Computed values

Crystal  Symmetry  Case  Theory  Onset of strong absorption (10 per μm) [eV]  Reflectance at 589 nm [%]  Refractive index at 589 nm  Extinction coefficient at 589 nm  Refractive index at 193 nm  Extinction coefficient at 193 nm  lab value
rocksalt magnesium telluride  -  +0.5% uniaxial strain along [001]  mBEEF  2.972  25.96  3.078  0.000  1.731  2.773  -
LiAlSnSe4  I-4  -  GGA-PBEsol  2.027  32.30  3.504  0.647  1.999  2.009  -
MgC2 (magnesium dicarbide)  P4_2/mnm  +1.6% biaxial strain in the (001) plane, other dimensions held  r²SCAN  4.962  13.09  2.134  0.000  2.875  1.901  -
Cu2SiTe4Zn  Ama2  -  HSE  1.852  32.81  3.484  0.797  2.030  2.303  -
CaGeC2O6  R-3  -  HSE  4.967  9.150  1.867  0.000  2.107  0.458  -
AsHSr  R3m  +1.5% biaxial strain in the (0001) plane, other dimensions held  r2SCAN-L  2.113  30.21  3.374  0.452  1.779  1.799  -
As3F3In2Sc2  C2  -  HSE  1.847  36.29  3.827  0.853  1.348  1.528  -
4H-SnS2  P63mc  at 8 GPa  TASK  2.961  24.80  2.984  0.005  3.239  1.669  SnS2 (P-3m1) at ambient pressure: refractive index 2.16 (at 589 nm, least principal value)